wurtzite LaN / r2SCAN / net magnetic moment 0.0 μB/atom
SmNi₂Sb₂ (space group P4/nmm) / r2SCAN+rVV10 (remark: 4f moments left out) / net magnetic moment 0.0 μB/atom
Sr₄Ir₂O₉ (space group P3̄m1) / r2SCAN (remark: the magnetic order is undecided) / net magnetic moment 0.3 μB/atom
Al2VO5 (space group Cmcm) / r2SCAN (remark: the magnetic order is undecided) / net magnetic moment 0.1 μB/atom
YPt₂Zn₄ (space group P4₂/mnm) / r2SCAN / net magnetic moment 0.0 μB/atom
CuIn₃P₂Te₂ (space group P4̄m2) / r2SCAN / net magnetic moment 0.0 μB/atom
Cu₂MoO₅ (space group C2/m) / r2SCAN+rVV10 (remark: the magnetic order is undecided) / net magnetic moment 0.1 μB/atom
Rb₅GdMo₄O₁₆ (space group P2/m) / r2SCAN+U (remark: the magnetic order is undecided) / net magnetic moment 0.3 μB/atom
Zr₃Al₂N (space group P4₁32) / r2SCAN (remark: the magnetic order is undecided) / net magnetic moment 0.1 μB/atom
TiCu₄Si₃ (space group P4/mmm) / r2SCAN / net magnetic moment 0.0 μB/atom
Sc₅Sb₄Se (space group Immm) / r2SCAN / net magnetic moment 0.0 μB/atom
Cu₄AuAl (space group C2/m) / r2SCAN / net magnetic moment 0.0 μB/atom
ZrTaRu2 (space group P4/mmm) / r2SCAN / net magnetic moment 0.0 μB/atom
SrY2O2 (space group I4/mmm) / r2SCAN+rVV10 (remark: the magnetic order is undecided) / net magnetic moment 0.0 μB/atom
CdSeO₃ (space group Pnma) / r2SCAN+rVV10 / net magnetic moment 0.0 μB/atom
CuHgS₂ (space group I4̄2d) / HSE06 / net magnetic moment 0.1 μB/atom
Ca3Bi2O (space group Pbam) / r2SCAN / net magnetic moment 0.0 μB/atom
Sc₃SnB (space group Pm3̄m) / r2SCAN+rVV10 / net magnetic moment 0.0 μB/atom
Ca₂B₆O₁₁ (space group P2₁/c) / r2SCAN / net magnetic moment 0.0 μB/atom
NaCl-type YAs / r2SCAN+rVV10 / net magnetic moment 0.0 μB/atom
Cu₃AsSe₂S₂ (space group Pmn2₁) / r2SCAN / net magnetic moment 0.0 μB/atom
Nb₂Ni₃Se₈ (space group Pbam) / r2SCAN / net magnetic moment 0.0 μB/atom
Pr₄SiSe₃ (space group I4/mmm) / r2SCAN (remark: 4f moments left out) / net magnetic moment 0.0 μB/atom
Na₂ZnGeO₄ (space group Pc) / r2SCAN / net magnetic moment 0.0 μB/atom